Relaxed structures from a DFT study of these cases:
- the Co-S pair (Co on Cu's site and S on Cu's site) in Cu (Fm-3m); 108-site supercell
- Co on Cu's site in Cu (Fm-3m); 108-site supercell
- S on Cu's site in Cu (Fm-3m); 108-site supercell

They can include metastable forms, forms that only their symmetry keeps from distorting, and reference structures, such as a clean host or a free molecule. Many lattices were held, and may come from another functional. Learned potentials proposed many of the starting structures, and made any amorphous part.

A supercell with Co in place of Cu and S in place of Cu (1 Co, 106 Cu and 1 S atoms, net moment 1.9 μB), relaxed in r2SCAN:
108
Lattice="0 0 10.7158 10.7158 0 0 0 10.7158 0" pbc="T T T"
Cu 0.011 0.014 0
Cu 3.572 0.011 0
Cu 1.788 1.787 0
Cu 5.353 1.791 0
Cu 8.934 1.818 0
Cu 0.013 3.569 0
Cu 3.574 3.57 0
Cu 7.132 3.572 0
Cu 1.801 5.343 0
Cu 8.933 5.336 0
Cu 5.357 5.356 0
Cu 0.035 7.109 0
Cu 3.575 7.131 0
Cu 7.13 7.133 0
Cu 1.808 8.927 0
Cu 5.326 8.925 0
S 8.815 9.045 0
Co 7.148 10.711 0
Cu 1.783 0.002 1.789
Cu 5.354 0.007 1.785
Cu 8.935 0.034 1.838
Cu 0.003 1.79 1.793
Cu 3.567 1.791 1.79
Cu 7.136 1.79 1.785
Cu 1.79 3.57 1.789
Cu 5.353 3.577 1.79
Cu 8.928 3.572 1.798
Cu 0.006 5.352 1.789
Cu 3.574 5.354 1.789
Cu 7.142 5.361 1.789
Cu 1.792 7.138 1.789
Cu 5.354 7.141 1.793
Cu 8.937 7.119 1.809
Cu 0.025 8.923 1.809
Cu 3.572 8.931 1.798
Cu 7.109 8.925 1.838
Cu 0.006 0.002 3.581
Cu 3.567 0.008 3.573
Cu 7.133 0.011 3.582
Cu 1.788 1.79 3.576
Cu 5.349 1.795 3.575
Cu 8.926 1.8 3.587
Cu 0.006 3.572 3.576
Cu 3.571 3.573 3.575
Cu 7.136 3.577 3.573
Cu 8.933 5.348 3.58
Cu 1.793 5.351 3.574
Cu 5.354 5.356 3.576
Cu 0.008 7.136 3.574
Cu 3.572 7.138 3.576
Cu 7.141 7.138 3.581
Cu 1.796 8.927 3.58
Cu 5.344 8.934 3.587
Cu 8.936 8.924 3.604
Cu 1.79 0.005 5.358
Cu 5.346 0.011 5.358
Cu 8.928 0.011 5.358
Cu 0.004 1.792 5.358
Cu 3.569 1.794 5.358
Cu 7.133 1.798 5.358
Cu 1.792 3.571 5.358
Cu 5.35 3.575 5.358
Cu 8.929 3.575 5.358
Cu 0.01 5.351 5.358
Cu 3.572 5.352 5.358
Cu 7.139 5.354 5.358
Cu 1.793 7.134 5.358
Cu 5.352 7.14 5.358
Cu 8.936 7.125 5.358
Cu 0.018 8.924 5.358
Cu 3.568 8.931 5.358
Cu 7.133 8.932 5.358
Cu 0.006 0.002 7.134
Cu 3.567 0.008 7.143
Cu 7.133 0.011 7.134
Cu 1.788 1.79 7.14
Cu 5.349 1.795 7.141
Cu 8.926 1.8 7.129
Cu 0.006 3.572 7.14
Cu 3.571 3.573 7.141
Cu 7.136 3.577 7.143
Cu 8.933 5.348 7.136
Cu 1.793 5.351 7.142
Cu 5.354 5.356 7.14
Cu 0.008 7.136 7.142
Cu 3.572 7.138 7.14
Cu 7.141 7.138 7.134
Cu 1.796 8.927 7.136
Cu 5.344 8.934 7.129
Cu 8.936 8.924 7.112
Cu 1.783 0.002 8.927
Cu 5.354 0.007 8.931
Cu 8.935 0.034 8.878
Cu 0.003 1.79 8.923
Cu 3.567 1.791 8.926
Cu 7.136 1.79 8.931
Cu 1.79 3.57 8.926
Cu 5.353 3.577 8.926
Cu 8.928 3.572 8.917
Cu 0.006 5.352 8.927
Cu 3.574 5.354 8.926
Cu 7.142 5.361 8.927
Cu 1.792 7.138 8.927
Cu 5.354 7.141 8.923
Cu 8.937 7.119 8.907
Cu 0.025 8.923 8.907
Cu 3.572 8.931 8.917
Cu 7.109 8.925 8.878

A supercell with Co in place of Cu and S in place of Cu (1 Co, 106 Cu and 1 S atoms, net moment 2 μB), relaxed in r2SCAN:
108
Lattice="0 0 10.7158 10.7158 0 0 0 10.7158 0" pbc="T T T"
S 3.584 0 0
Co 7.172 0 0
Cu 10.687 0 0
Cu 1.76 1.812 0
Cu 5.382 1.819 0
Cu 8.934 1.801 0
Cu 3.57 3.601 0
Cu 7.154 3.579 0
Cu 10.709 3.582 0
Cu 1.773 5.358 0
Cu 5.371 5.358 0
Cu 8.931 5.358 0
Cu 3.57 7.115 0
Cu 7.154 7.137 0
Cu 10.709 7.134 0
Cu 1.76 8.904 0
Cu 5.382 8.897 0
Cu 8.934 8.915 0
Cu 1.76 0 1.812
Cu 5.382 0 1.819
Cu 8.934 0 1.801
Cu 3.57 1.814 1.814
Cu 7.148 1.794 1.794
Cu 10.715 1.792 1.792
Cu 1.781 3.578 1.792
Cu 5.362 3.579 1.793
Cu 8.931 3.578 1.793
Cu 3.572 5.358 1.8
Cu 7.15 5.358 1.792
Cu 10.712 5.358 1.792
Cu 1.781 7.138 1.792
Cu 5.362 7.136 1.793
Cu 8.931 7.138 1.793
Cu 3.57 8.902 1.814
Cu 7.148 8.922 1.794
Cu 10.715 8.924 1.792
Cu 3.57 0 3.601
Cu 7.154 0 3.579
Cu 10.709 0 3.582
Cu 1.781 1.792 3.578
Cu 5.362 1.793 3.579
Cu 8.931 1.793 3.578
Cu 3.572 3.581 3.581
Cu 7.149 3.577 3.577
Cu 10.711 3.577 3.577
Cu 1.78 5.358 3.577
Cu 5.364 5.358 3.578
Cu 8.93 5.358 3.578
Cu 3.572 7.135 3.581
Cu 7.149 7.139 3.577
Cu 10.711 7.139 3.577
Cu 1.781 8.924 3.578
Cu 5.362 8.923 3.579
Cu 8.931 8.923 3.578
Cu 1.773 0 5.358
Cu 5.371 0 5.358
Cu 8.931 0 5.358
Cu 3.572 1.8 5.358
Cu 7.15 1.792 5.358
Cu 10.712 1.792 5.358
Cu 1.78 3.577 5.358
Cu 5.364 3.578 5.358
Cu 8.93 3.578 5.358
Cu 3.572 5.358 5.358
Cu 7.15 5.358 5.358
Cu 10.71 5.358 5.358
Cu 1.78 7.138 5.358
Cu 5.364 7.138 5.358
Cu 8.93 7.138 5.358
Cu 3.572 8.916 5.358
Cu 7.15 8.924 5.358
Cu 10.712 8.924 5.358
Cu 3.57 0 7.115
Cu 7.154 0 7.137
Cu 10.709 0 7.134
Cu 1.781 1.792 7.138
Cu 5.362 1.793 7.136
Cu 8.931 1.793 7.138
Cu 3.572 3.581 7.135
Cu 7.149 3.577 7.139
Cu 10.711 3.577 7.139
Cu 1.78 5.358 7.138
Cu 5.364 5.358 7.138
Cu 8.93 5.358 7.138
Cu 3.572 7.135 7.135
Cu 7.149 7.139 7.139
Cu 10.711 7.139 7.139
Cu 1.781 8.924 7.138
Cu 5.362 8.923 7.136
Cu 8.931 8.923 7.138
Cu 1.76 0 8.904
Cu 5.382 0 8.897
Cu 8.934 0 8.915
Cu 3.57 1.814 8.902
Cu 7.148 1.794 8.922
Cu 10.715 1.792 8.924
Cu 1.781 3.578 8.924
Cu 5.362 3.579 8.923
Cu 8.931 3.578 8.923
Cu 3.572 5.358 8.916
Cu 7.15 5.358 8.924
Cu 10.712 5.358 8.924
Cu 1.781 7.138 8.924
Cu 5.362 7.136 8.923
Cu 8.931 7.138 8.923
Cu 3.57 8.902 8.902
Cu 7.148 8.922 8.922
Cu 10.715 8.924 8.924

A supercell with Co in place of Cu and S in place of Cu (1 Co, 106 Cu and 1 S atoms, net moment 2.1 μB), relaxed in r2SCAN:
108
Lattice="0 0 10.7158 10.7158 0 0 0 10.7158 0" pbc="T T T"
Cu 1.795 1.786 0.009
Cu 5.346 1.789 0.01
Cu 8.933 1.789 0.027
Cu 0.006 3.578 0.005
Cu 3.571 3.579 0.005
Cu 7.139 3.576 0.005
Cu 1.791 5.363 0.005
Cu 5.354 5.363 0.004
Cu 8.93 5.367 0.009
Cu 0.007 7.143 0.005
Cu 3.571 7.143 0.006
Cu 7.138 7.146 0.006
Cu 1.791 8.926 0.004
Cu 5.352 8.924 0.004
Cu 8.933 8.918 0.01
Cu 0.004 10.711 0.005
Cu 3.574 10.71 0.006
Co 7.142 10.714 0.003
Cu 0.015 1.787 1.786
Cu 3.569 1.788 1.788
Cu 7.13 1.789 1.788
Cu 1.791 3.579 1.787
Cu 5.352 3.579 1.787
Cu 8.931 3.587 1.786
Cu 0.007 5.363 1.787
Cu 3.571 5.364 1.786
Cu 7.138 5.363 1.786
Cu 1.792 7.143 1.786
Cu 5.351 7.143 1.787
Cu 8.931 7.141 1.788
Cu 0.007 8.924 1.787
Cu 3.571 8.923 1.787
Cu 7.137 8.922 1.789
Cu 1.791 10.709 1.786
Cu 5.35 10.709 1.789
Cu 8.933 10.702 1.788
Cu 8.931 1.787 3.544
Cu 1.794 1.786 3.564
Cu 5.348 1.787 3.565
Cu 0.005 3.577 3.567
Cu 3.572 3.578 3.567
Cu 7.139 3.578 3.568
Cu 1.79 5.362 3.568
Cu 5.353 5.362 3.568
Cu 8.93 5.366 3.564
Cu 0.006 7.144 3.567
Cu 3.571 7.143 3.566
Cu 7.137 7.142 3.568
Cu 1.79 8.925 3.568
Cu 5.352 8.924 3.569
Cu 8.931 8.92 3.565
Cu 0.006 10.71 3.568
Cu 3.57 10.709 3.568
Cu 7.139 10.711 3.564
Cu 0.027 1.787 5.33
Cu 3.571 1.785 5.344
Cu 7.118 1.784 5.33
Cu 8.93 3.599 5.33
Cu 8.929 7.143 5.344
Cu 8.928 10.69 5.33
Cu 1.791 3.577 5.353
Cu 5.352 3.577 5.353
Cu 0.005 5.363 5.353
Cu 3.572 5.362 5.352
Cu 7.138 5.362 5.353
Cu 1.79 7.143 5.352
Cu 5.353 7.143 5.352
Cu 0.005 8.924 5.353
Cu 3.571 8.925 5.352
Cu 7.139 8.925 5.353
Cu 1.79 10.71 5.353
Cu 5.353 10.711 5.353
Cu 1.814 1.786 7.143
Cu 5.328 1.787 7.143
S 8.932 1.788 7.134
Cu 0.027 3.599 7.144
Cu 3.572 3.585 7.144
Cu 7.117 3.599 7.143
Cu 1.796 5.368 7.144
Cu 5.348 5.367 7.144
Cu 8.93 5.386 7.143
Cu 0.013 7.144 7.144
Cu 3.572 7.144 7.144
Cu 7.13 7.143 7.143
Cu 1.795 8.92 7.144
Cu 5.348 8.92 7.143
Cu 8.931 8.9 7.143
Cu 0.027 10.689 7.143
Cu 3.571 10.702 7.143
Cu 7.116 10.688 7.148
Cu 3.571 1.787 8.942
Cu 1.791 3.577 8.934
Cu 5.352 3.578 8.934
Cu 0.005 5.363 8.934
Cu 3.571 5.363 8.936
Cu 7.139 5.363 8.935
Cu 1.791 7.143 8.936
Cu 5.352 7.142 8.935
Cu 8.931 7.142 8.942
Cu 0.006 8.924 8.934
Cu 3.57 8.924 8.935
Cu 7.14 8.921 8.933
Cu 1.791 10.711 8.935
Cu 5.349 10.712 8.933
Cu 0.029 1.788 8.957
Cu 7.118 1.79 8.952
Cu 8.932 3.601 8.957
Cu 8.934 10.69 8.952
